Simulation summary

| compound | system | functional | remark | effective coordination number of B | mean bond length of B [Å] | effective coordination number of Hf | mean bond length of Hf [Å] | effective coordination number of Zr | mean bond length of Zr [Å] |
|---|---|---|---|---|---|---|---|---|---|
| charge-compensated B-doped tetragonal Hf₀.₅Zr₀.₅O₂ (P42/nmc) with B on 6.25% of cation sites and vacancies on 1.56% of O sites | zero stress, one Hf₁₅Zr₁₅B₂O₆₃ special quasirandom structure (SQS) | r²SCAN+rVV10 | the tetragonal cell is distorted, and is tetragonal only on average | 3.0 | 1.395 | 6.7 | 2.133 | 6.5 | 2.135 |